DFT results

Within r2SCAN+DMFT at 600 K with a fixed double counting, paramagnetic, with an assumed rate for phonons, the iron boride Fe3B4 in No. 71 is found to have a ρ_DMFT(600 K) of 91 μΩ cm. the Ti-Ta-W compound TiTa4W3 in No. 47 (pair: Ti W) was studied in a learned potential, where its energy cost of the most favorable two-atom site exchange from a machine learning interatomic potential, in cells relaxed by that potential and not by DFT equals -0.07 eV and its machine-learned potential energy difference, lowest competing ordering minus the given structure, in cells relaxed by that potential and not by DFT (smallest cells, or any size if clearly below that structure) equals -9 meV atom⁻¹. the protactinium cobalt carbide Pa2Co6C in No. 225 was studied in revTPSS, where its net magnetization equals 0.00 μ_B/atom. Within r²SCAN, cassiterite (tin(IV) oxide) is found to have a net magnetization of 0.00 μ_B/atom. Within an optimally tuned hybrid with spin-orbit coupling, the copper magnesium aluminum selenide CuMg2AlSe4 in No. 121 is found to have a calculated E_gap of 3.19 eV. AlTa2O6 in P42/mnm was studied in r2SCAN0, where its volume per atom equals 10.5 Å^3/atom. Within r2SCAN+rVV10, the barium calcium arsenide Ba2CaAs2 in No. 72 is found to have a ρ of 4.38 g/cm3, an energy relative to competing phases of 25 meV atom⁻¹ and a crystal binding energy relative to isolated atoms of 3.92 eV atom⁻¹. Within r²SCAN, Sc3SbSe2 in P-3m1 is found to have an avg. imaginary dielectric constant from band-to-band transitions (800–2500 nm) of 13.8, a mean absorption cross section per unit volume of a small sphere in water at wavelengths from 700 to 1350 nm of 13.8 μm² per μm³ and a mean absorption cross section per unit volume of a small sphere in water at wavelengths from 400 to 700 nm of 20.5 μm² per μm³. Within r²SCAN, LiMgPdSn-type TiFeCoAl is found to have a ρ of 6.59 g/cm3, an energy relative to competing phases of -14 meV atom⁻¹ and a crystal binding energy relative to isolated atoms of 4.88 eV atom⁻¹. The (100) surface of Li6In3Sn in P21/m was studied in r²SCAN, where its surface formation energy equals 0.55 J m⁻². Within r2SCAN+rVV10, SnGe4Te4Se in No. 160 is found to have a volume per atom of 27.2 Å^3/atom. YSbSe3 in No. 11 was studied in r2SCAN, of the electrons alone, at long wavelengths, where its n_max − n_min equals 0.615 and its refractive index (RI) equals 2.925. the zirconium niobium carbide ZrNb4C4 in No. 87 was studied in r²SCAN, where its B0 equals 232 GPa. Within r2SCAN+U+rVV10, Ga2Mo3O12 in Pbcn is found to have a frequency of the lowest-lying optical mode of -11 cm^-1 and a highest Γ-point phonon frequency including LO–TO splitting of 1033 cm^-1. Within HSE06, YScO2(O2) in No. 8 is found to have a lattice thermal conductivity along the a axis at 300 K from the Boltzmann transport equation with HSE06 of 12.78 W/m-K, a lattice thermal conductivity along the b axis at 300 K from the Boltzmann transport equation with HSE06 of 11.45 W/m-K, a lattice thermal conductivity along the c axis at 300 K (BTE, HSE06) of 10.26 W/m-K, a Λ50 at 300 K (phonon BTE, HSE06) of 32.8 nm, a directionally averaged lattice thermal conductivity κL of the isotopically pure crystal at 300 K from the HSE06 phonon BTE of 11.48 W/m-K and a relative weight of the four-phonon channel in the scattering of phonons that carry heat, from HSE06-based Boltzmann transport at 300 K of 3.8 %. Nb13In3 in Fm-3 (spin-orbit: if heavy) was studied in phonons alone in r2SCAN, at 300 K, where its intrinsic (phonon-limited) resistivity ρ at 300 K equals 142.23 μΩ cm and its r2SCAN electron mean free path at 300 K, including any spin-orbit correction equals 1.2 nm.